Calculated properties

HSE06 hybrid DFT predicts that N on O's site next to Zr on La's site in hexagonal La2O3 (space group P-3m1) (remark: the host may rearrange around N_O–Zr_La(+6); N_O–Zr_La(+6) may not be converged; the host may rearrange around N_O(+7); N_O(+7) may not be converged) has a binding energy of the complex (energy released on pairing) for Fermi level at the host's own trapped hole's level of -0.13 eV.

r2SCAN meta-GGA predicts that the (Nb_W–H_i) defect complex in 2H-WS2 (space group P63/mmc) has a binding energy of the complex (energy released on pairing) for Nb_W′ + H_i• ⇌ (Nb_W–H_i)× of 0.77 eV.

r2SCAN meta-GGA gives the (Mg_In–N_O) defect complex in bixbyite In2O3 (space group Ia-3) a binding energy of the complex (energy released on pairing) for Mg_In′ + N_O••• ⇌ (Mg_In–N_O)•• of 2.26 eV, a binding energy of the complex (energy released on pairing) for Mg_In′ + N_O•• ⇌ (Mg_In–N_O)• of 1.57 eV and a binding energy of the complex (energy released on pairing) for Mg_In′ + N_O× ⇌ (Mg_In–N_O)′ of -0.13 eV.

PBE0 predicts that the (Zr_Hf–Li_i) defect complex in monoclinic HfO2 (remark: some electrons of Zr_Hf–Li_i(0) may be the host's own) has a binding energy of the complex (energy released on pairing) for Zr_Hf× + Li_i× ⇌ (Zr_Hf–Li_i)× of 0.29 eV.

PBE0 predicts that the (V_O–V_O) defect complex in cubic Sc2O3 has a binding energy of the complex (energy released on pairing) for V_O•• + V_O•• ⇌ (V_O–V_O)•••• of -0.81 eV, a binding energy of the complex (energy released on pairing) for V_O• + V_O•• ⇌ (V_O–V_O)••• of -0.37 eV, a binding energy of the complex (energy released on pairing) for V_O• + V_O• ⇌ (V_O–V_O)•• of -0.09 eV, a binding energy of the complex (energy released on pairing) for V_O× + V_O• ⇌ (V_O–V_O)• of 0.36 eV, a binding energy of the complex (energy released on pairing) for V_O× + V_O× ⇌ (V_O–V_O)× of 0.16 eV and a binding energy of the complex (energy released on pairing) for V_O′ + V_O× ⇌ (V_O–V_O)′ of 0.36 eV.

r2SCAN meta-GGA predicts that the (Mn_Ga–S_N) defect complex in α-GaN has a binding energy of the complex (energy released on pairing) for Mn_Ga• + S_N• ⇌ (Mn_Ga–S_N)•• of -0.22 eV, a binding energy of the complex (energy released on pairing) for Mn_Ga× + S_N• ⇌ (Mn_Ga–S_N)• of 0.35 eV and a binding energy of the complex (energy released on pairing) for Mn_Ga′ + S_N• ⇌ (Mn_Ga–S_N)× of 0.74 eV.

HSE06 hybrid DFT gives the (N_O–Zn_Ga) defect complex in β-Ga2O3 (remark: N_O–Zn_Ga(+6) is lower with its parts further apart; N_O–Zn_Ga(+6) may not be converged) a binding energy of the complex (energy released on pairing) for N_O•••• + Zn_Ga• + h⁺ ⇌ (N_O–Zn_Ga)•••••• of 1.28 eV.

HSE06 hybrid DFT gives the (Si_Al–Zn_Al) defect complex in alpha-Al2O3 (space group R-3c) a binding energy of the complex (energy released on pairing) for Si_Al• + Zn_Al• ⇌ (Si_Al–Zn_Al)•• of -0.16 eV, a binding energy of the complex (energy released on pairing) for Si_Al• + Zn_Al× ⇌ (Si_Al–Zn_Al)• of 0.16 eV, a binding energy of the complex (energy released on pairing) for Si_Al• + Zn_Al′ ⇌ (Si_Al–Zn_Al)× of 0.62 eV and a binding energy of the complex (energy released on pairing) for Si_Al′ + Zn_Al′ ⇌ (Si_Al–Zn_Al)′′ of -0.05 eV.

HSE06 hybrid DFT gives Hf on Al's site next to a vacancy of La in rhombohedral LaAlO3 (space group R-3c) a binding energy of the complex (energy released on pairing) for Hf_Al• + V_La′′ ⇌ (Hf_Al–V_La)′ of 0.70 eV and a binding energy of the complex (energy released on pairing) for Hf_Al• + V_La′′′ ⇌ (Hf_Al–V_La)′′ of 0.78 eV.

HSE06 hybrid DFT predicts that the (Ca_Y–N_O) defect complex in cubic Y2O3 (remark: the host may rearrange around Ca_Y–N_O(+5); Ca_Y–N_O(+5) may not be converged; the host may rearrange around Ca_Y(+1)) has a binding energy of the complex (energy released on pairing) for Fermi level at the host's own trapped hole's level of 1.27 eV.

PBE0 predicts that the (Ga_Si–Ga_Si) defect complex in low quartz (SiO2) has a binding energy of the complex (energy released on pairing) for Ga_Si× + Ga_Si× ⇌ (Ga_Si–Ga_Si)× of 0.83 eV, a binding energy of the complex (energy released on pairing) for Ga_Si′ + Ga_Si× ⇌ (Ga_Si–Ga_Si)′ of 0.79 eV and a binding energy of the complex (energy released on pairing) for Ga_Si′ + Ga_Si′ ⇌ (Ga_Si–Ga_Si)′′ of -1.22 eV.

HSE06 hybrid DFT predicts that the (Mg_Zr–H_i) defect complex in m-ZrO2 has a binding energy of the complex (energy released on pairing) for Fermi level in the middle of the gap of 0.95 eV, a binding energy of the complex (energy released on pairing) for Fermi level at the conduction band minimum of -0.18 eV and a binding energy of the complex (energy released on pairing) for neutral defects of 3.96 eV.

HSE06 hybrid DFT gives Si on Hf's site next to Ti on Hf's site in HfSiO4 (space group I41/amd) (remark: the host may rearrange around Si_Hf–Ti_Hf(+2); the host may rearrange around Si_Hf(+2)) a binding energy of the complex (energy released on pairing) for Fermi level at the valence band maximum of 0.33 eV.

HSE06 hybrid DFT predicts that the (Hf_In–V_Zn) defect complex in InGaZnO4 (space group P2/m) (alloy in an ordered configuration) (remark: the host may rearrange around Hf_In–v_Zn(+2); a lower state of Hf_In–v_Zn(+2) may be missing; the host may rearrange around v_Zn(+1); a lower state of v_Zn(+1) may be missing) has a binding energy of the complex (energy released on pairing) for Fermi level at the valence band maximum of -0.64 eV.

r2SCAN meta-GGA gives the (Sc_Al–Zr_Al) defect complex in 2H-AlN a binding energy of the complex (energy released on pairing) for Sc_Al× + Zr_Al• ⇌ (Sc_Al–Zr_Al)• of 0.01 eV, a binding energy of the complex (energy released on pairing) for Sc_Al× + Zr_Al× ⇌ (Sc_Al–Zr_Al)× of 0.32 eV and a binding energy of the complex (energy released on pairing) for Sc_Al× + Zr_Al′ ⇌ (Sc_Al–Zr_Al)′ of 0.77 eV.

PBE0 gives the (Sb_Sn–V_O) defect complex in tetragonal rutile SnO2 a binding energy of the complex (energy released on pairing) for Sb_Sn• + V_O•• ⇌ (Sb_Sn–V_O)••• of -1.02 eV and a binding energy of the complex (energy released on pairing) for Sb_Sn• + V_O× ⇌ (Sb_Sn–V_O)• of 0.65 eV.

PBE0 predicts that the (Si_B–V_B) defect complex in cubic BN has a binding energy of the complex (energy released on pairing) for Si_B• + V_B× ⇌ (Si_B–V_B)• of 0.30 eV, a binding energy of the complex (energy released on pairing) for Si_B• + V_B′ ⇌ (Si_B–V_B)× of 1.40 eV and a binding energy of the complex (energy released on pairing) for Si_B• + V_B′′ ⇌ (Si_B–V_B)′ of 2.15 eV.

HSE06 hybrid DFT gives the (B_Si–Ga_Si) defect complex in diamond cubic Si a binding energy of the complex (energy released on pairing) for B_Si′ + Ga_Si′ + 2 h⁺ ⇌ (B_Si–Ga_Si)× of 0.20 eV, a binding energy of the complex (energy released on pairing) for B_Si′ + Ga_Si′ + h⁺ ⇌ (B_Si–Ga_Si)′ of -0.02 eV and a binding energy of the complex (energy released on pairing) for B_Si′ + Ga_Si′ ⇌ (B_Si–Ga_Si)′′ of -0.42 eV.

HSE06 hybrid DFT predicts that the (O_C–V_Si) defect complex in 4H-SiC (space group P63mc) (remark: v_Si(-4) may not be converged; v_Si can rearrange into a lower defect) has a binding energy of the complex (energy released on pairing) for Fermi level at the conduction band minimum of 4.58 eV.

HSE06 hybrid DFT predicts that the (As_Ge–V_O) defect complex in rutile GeO2 has a binding energy of the complex (energy released on pairing) for Fermi level at the valence band maximum of -0.80 eV, a binding energy of the complex (energy released on pairing) for Fermi level in the middle of the gap of -0.05 eV, a binding energy of the complex (energy released on pairing) for Fermi level at the conduction band minimum of 1.43 eV and a binding energy of the complex (energy released on pairing) for neutral defects of 1.54 eV.

HSE06 hybrid DFT gives the (Mg_Ti–V_O) defect complex in anatase (TiO2) a binding energy of the complex (energy released on pairing) for Fermi level in the middle of the gap of 0.35 eV, a binding energy of the complex (energy released on pairing) for Fermi level at the conduction band minimum of 0.35 eV and a binding energy of the complex (energy released on pairing) for neutral defects of 5.42 eV.

HSE06 hybrid DFT predicts that the (Nb_W–O_Se) defect complex in 2H-WSe2 has a binding energy of the complex (energy released on pairing) for Nb_W′ + O_Se× + h⁺ ⇌ (Nb_W–O_Se)× of 0.34 eV and a binding energy of the complex (energy released on pairing) for Nb_W′ + O_Se× ⇌ (Nb_W–O_Se)′ of 0.20 eV.

r2SCAN meta-GGA gives the (N_As–Te_As) defect complex in zincblende GaAs (space group F-43m) a binding energy of the complex (energy released on pairing) for N_As× + Te_As• ⇌ (N_As–Te_As)• of 0.07 eV.

HSE06 hybrid DFT predicts that the (B_C–H_i) defect complex in diamond (C) has a binding energy of the complex (energy released on pairing) for B_C′ + H_i• ⇌ (B_C–H_i)× of 2.60 eV, a binding energy of the complex (energy released on pairing) for B_C′ + H_i× ⇌ (B_C–H_i)′ of -0.08 eV and a binding energy of the complex (energy released on pairing) for B_C′ + H_i′ ⇌ (B_C–H_i)′′ of -1.17 eV.